| Crystal | Theory | Remark | Dissociation energy at 0 K [eV] |
|---|---|---|---|
| gas-phase dissociation BCl2(NHtBu)⁻ → BCl(NHtBu)⁻ + Cl | ωB97M-V//ωB97X-D3(BJ) | not checked against measurements; the ion is at best metastable; a dipole-bound anion wouldn't show in this basis | 3.77 |